WReS<sub>2</sub>TeSe (Pm, #6) / PBE+D3(BJ) (remark: doubtful: the cell and its end members may not have kept one structure) / ΔE<sub>mix</sub> vs. Pm WReS<sub>2</sub>Se<sub>2</sub> and Pm WReS<sub>2</sub>Te<sub>2</sub> -6.679 meV per atom